Computed values

the reaction Ni(CO)4(g) + 2 SiH4(g) → NiSi2(s) + 4 CO(g) + 4 H2(g) by ωB97M-V with measured sublimation enthalpies and rev-vdW-DF2's formation energy of the solid (remark: this method missed its lab check) => heat of reaction at 298 K (ΔH) -0.60 eV